DFT results

compound & case & functional & remark & Ga 2p core-level shift (CLS) from the mean Ga binding energy in the pristine film [eV] \\
\hline
amorphous InGaZnO4 of low density (5.24 g/cm³) & Ga atom (neighbours O at 1.81, 1.83, 1.84 and 1.87 Å; nearest metal Zn at 2.71 Å), defect-free, quenched sample 4 & HSE06 ΔSCF on r²SCAN geometries & not checked against measurements; a learned potential made the glass & 0.00 \\